Computed values

We ran DFT-PBEsol on Ti diffusion along the Σ9 (114)[1-10] symmetric tilt grain boundary in bcc W (remark: the same calculation in r2SCAN missed its lab check) and found that its energy of the substitutional Ti above the most stable state of Ti there is 0.00 eV, its energy of the pair of substitutional Ti and a vacancy on W sites above the most stable state of Ti there is 2.03 eV and its energy of the Ti interstitial or interstitialcy above the most stable state of Ti there is 1.58 eV.